Calculated properties

crystal & space group & system & theory & remark & result \\
\hline
WO3 & P4/nmm & +1.5% shear strain between [001] and [110] & r²SCAN & - & energy relative to the unstrained cell 0.594 meV/atom; shear stress 0.910 GPa \\
AuCuAl$_2$Se$_4$ & I$\bar{4}$, no. 82 & shear strain of +3.38% between the [100] and [001] directions & PBEsol & - & energy relative to the unstrained cell 2.055 meV/atom; shear stress 0.894 GPa \\
SrBiAsO$_6$ & P312, no. 149 & (0001)-plane biaxial strain: +1.2% & r2SCAN+D3(BJ) & - & energy relative to the unstrained cell 3.607 meV/atom; mean in-plane stress, positive in tension 3.392 GPa \\
CaSb$_2$SnO$_6$ & R3, no. 146 & shear strain of +0.75% between the [1$\bar{1}$00] and [0001] directions & rMS-RPBEl & doubtful & energy relative to the unstrained cell 0.027 meV/atom; shear stress 0.054 GPa \\